Calculated properties

compound	system	functional	remark	log10 of the reactive sticking coefficient at 300 °C, neglecting site blocking by the layer
elementary step CH₃CH(CH₃)OH* ⟶ CH₃CH(CH₃)O* + H* on a Ru(0001) surface precovered with 2,3-dimethylbutadiene at 1.3 nm⁻²	1.59 nm² cell, dmbd: 2,3-dimethylbutadiene	harmonic transition-state theory on rev-vdW-DF2	this method missed its lab check on clean surfaces' barriers; any barrier to entering the layer is left out; may be too fast, as any rise to the separated fragments isn't counted	-0.3
reaction Pt(CH3)2(CO)2* → Pt(CH3)2(CO)* + CO* on Si-terminated PtSi(011) (axes b < a < c) precovered with 5.7 Cl per nm²	surface cell area 1.58 nm²	harmonic transition-state theory on optB88-vdW//rev-vdW-DF2	the same calculation in rev-vdW-DF2 missed its lab check on clean surfaces' barriers; may be too fast, as any rise to the separated fragments isn't counted	-9.5
elementary step *N₂H₄ → 2 *NH₂ on Rh(111) in the presence of 9.9 preadsorbed CO species per nm²	surface cell area 1.01 nm²	harmonic transition-state theory on rev-vdW-DF2	this method missed its lab check on clean surfaces' barriers; any barrier to entering the layer is left out	0.0
decomposition of surface-bound CH₃CH₂OH to surface-bound CH₃CH₂O and H on Mo(110) with 1.8 coadsorbed CH₂CHCHCH₂ per nm²	surface cell area 1.12 nm²	harmonic transition-state theory on rev-vdW-DF2	this method missed its lab check on clean surfaces' barriers; the layer has a lower arrangement that the search missed; any barrier to entering the layer is left out	0.0
the reaction AlCl3* → AlCl2* + Cl* on Al-terminated Al3Ta(110) precovered with 7.2 Br per nm²	1.4 nm² cell	harmonic transition-state theory on r2SCAN+rVV10//rev-vdW-DF2	the same calculation in rev-vdW-DF2 missed its lab check on clean surfaces' barriers; the layer has a lower arrangement that the search missed; the surface itself rearranges; may include a further rebuilding of the surface; any barrier to entering the layer is left out; may be too fast, as any rise to the separated fragments isn't counted	-2.0
SiH₃Cl* → SiH₃* + Cl* on CoSi(100) (Co/Si-terminated) with 3.2 nm⁻² of preadsorbed N,N'-dimethylacetamidinate	1.56 nm² cell, Me-amd: N,N'-dimethylacetamidinate	harmonic transition-state theory on optB88-vdW//rev-vdW-DF2	the same calculation in rev-vdW-DF2 missed its lab check on clean surfaces' barriers; the layer has a lower arrangement that the search missed	-4.5
reaction HCOOH* → HCO* + OH* on Ir(211) precovered with 1.6 hfac per nm²	1.82 nm² cell, hfac: hexafluoroacetylacetonate	harmonic transition-state theory on RPBE//rev-vdW-DF2	the barrier may be too high, as the path starts above the reactants' lowest state; any barrier to entering the layer is left out	-10.1
the reaction Ni(CH2CHCH2)(Cp)* → Ni(cyclo[CCHCHCHCH])(CH2CHCH2)* + H* on Ni-terminated δ-Ni2Si(100) (axes b < a < c) precovered with 5.7 CH3 per nm²	1.05 nm² cell	harmonic transition-state theory on optB88-vdW//rev-vdW-DF2	the same calculation in rev-vdW-DF2 missed its lab check on clean surfaces' barriers; the layer rearranges into a higher form than its reference, and a lower one may exist; the barrier may be too low, as DFT didn't follow the whole path; any barrier to entering the layer is left out; may be too fast, as any rise to the separated fragments isn't counted	-1.8
Si₃H₈(ads) → SiH₃SiHSiH₃(ads) + H(ads) on TaSi₂(10-12) (Si termination, F precoverage 15.7 nm⁻²)	surface cell area 1.53 nm²	harmonic transition-state theory on rev-vdW-DF2	this method missed its lab check on clean surfaces' barriers; the layer has a lower arrangement that the search missed; the surface itself rearranges; counts from the reactant's rearranged layer; the top may be too high, as its layer is in a higher form than the reactant's; the search may have missed a lower arrangement of the layer; may include a further rebuilding of the surface	-12.9
the reaction Si2Cl6* → 2 SiCl3* on Si-terminated C54-TiSi2(111) precovered with 3.3 (Cp) per nm²	1.82 nm² cell	harmonic transition-state theory on RPBE//rev-vdW-DF2	only an estimate, as no saddle converged; may be too fast, as any rise to the separated fragments isn't counted	-28.1
the reaction Mo((CH3)3CN)2(N(CH3)2)2* → Mo((CH3)3CN)2(N(CH3)2)* + N(CH3)2* on Si-terminated tetragonal MoSi2(112) precovered with 3.6 I per nm²	1.65 nm² cell	harmonic transition-state theory on r2SCAN+rVV10//rev-vdW-DF2	the same calculation in rev-vdW-DF2 missed its lab check on clean surfaces' barriers; any barrier to entering the layer is left out; no saddle was found on the path; may be too fast, as any rise to the separated fragments isn't counted	0.0
reaction NiCp(NO)* → Ni(Cp)* + NO* on Al/Ni-terminated NiAl(110) precovered with 6.4 CH3 per nm²	surface cell area 0.94 nm²	harmonic transition-state theory on RPBE//rev-vdW-DF2	the saddle has no imaginary mode on a rigid slab; may be too fast, as any rise to the separated fragments isn't counted	-17.2